First-principles data

NaPdPS4 (Fmmm), neutral S vacancy, 28-atom cell, from the pure elements
functional: r²SCAN
defect formation energy: 1.83 eV

(10$\bar{1}$0) ordered PbSn$_2$S$_{1.5}$Se$_{1.5}$ surface (P$\bar{3}$m1, no. 164), 7.2 Å film
functional: BEEF-vdW
calculated band gap: 0.54 eV